triclinic Na₂TlBiIBr₅ (space group P1, #1) by vdW-DF-C09 (remark: doubtful: it includes the strain energy of another functional's geometry) -> mixing enthalpy with respect to R3 Na₂TlBiI₆ and R3 Na₂TlBiBr₆ 5.269 meV/atom